Compound; Symmetry; Functional; Result
Sc6BiAs3P2; C2/m, No. 12; DFT (r2SCAN); "abs. cross section per particle volume (small sphere in water, 400–700 nm) 12 μm²/μm³; abs. cross section per particle volume (small sphere in water, 700–1350 nm) 4.5 μm²/μm³"
Ba2NiP2; C2/m; r2SCAN+rVV10; "N_5d(E_F) of Ba in states/(eV·Ba atom) 0.25; N_3d(E_F) of Ni in states/(eV·Ni atom) 1.24; N_3p(E_F) of P in states/(eV·P atom) 0.48"
InSe2; Cmcm, No. 63; DFT (r2SCAN); "distance between nearest selenium atoms 2.72 Å; In–Se nearest-neighbor distance 2.73 Å"
Sr3YFe2O8; Cm, No. 8; r2SCAN+U; μ_0M 0.57 T
Hf3Ti2Sn; Cmmm, No. 65; DFT (r2SCAN); "n(Sn 5p) per atom summed over filled states 3.1; barycentre of the filled part of the Sn 5p band referenced to the Fermi energy -3.09 eV"
C12H14AgF6N6P; C2/c, No. 15; r2SCAN+rVV10; formation enthalpy -0.53 eV atom⁻¹
PbIn2F4; I4/mmm, No. 139; r2SCAN+rVV10 shifted to the HSE06 gap; "n(0) 2.41; ε_∞ 5.79; n(589 nm) 2.83; Δn (long-wavelength limit) 0.404; birefringence at 589 nm 0.796; absorption threshold for vertical transitions at α = 1 μm⁻¹ 2.59 eV"
Li2V3O6; P1; hybrid DFT (HSE06); calculated band-gap energy 2.06 eV